Computed values

| formula | space group | case | method | computed band gap Eg [eV] |
|---|---|---|---|---|
| BaOsCoO6 | P312 | (11-20) surface, 5.1 Å film | HSE06 | 2.1 |